First-principles data

LuAgTe2 (space group P3m1)
functional: r2SCANh
magnetic moment: 0.00 μB per atom

BaLaSb (barium lanthanum antimonide) (space group I4/mmm, No. 139)
functional: DFT-r2SCAN
remark: the magnetic order is undecided
magnetic moment: 0.25 μB per atom

antifluorite Na2S (space group Fm-3m, No. 225)
functional: r2SCAN+rVV10
magnetic moment: 0.00 μB per atom

Ge3As2P (space group C2/m, No. 12)
functional: DFT-HSE06
magnetic moment: 0.00 μB per atom

Y3Bi2Te (yttrium bismuth telluride) (space group P-3m1, No. 164)
functional: r2SCAN+rVV10
magnetic moment: 0.00 μB per atom

Cu2FeGeS4 (space group Pmn2_1, No. 31)
functional: DFT-r2SCAN
magnetic moment: 0.00 μB per atom

SrCu9Ge4 (strontium copper germanide) (space group I4/mcm, No. 140)
functional: DFT-r2SCAN
magnetic moment: 0.00 μB per atom

Pt2Sn (space group I4/mmm)
functional: DFT-r2SCAN
magnetic moment: 0.00 μB per atom

MgAs2 (space group P21/c)
functional: r2SCAN+rVV10
magnetic moment: 0.00 μB per atom

Y2BeAlBO7 (space group P2_1, No. 4)
functional: DFT-r2SCAN
magnetic moment: 0.00 μB per atom

Ta-Nb-In compound TaNb12In3 (space group Pmmm, No. 47)
functional: DFT-r2SCAN
magnetic moment: 0.00 μB per atom

BaGa2Te2Se2 (space group Cccm)
functional: DFT-HSE06
magnetic moment: 0.00 μB per atom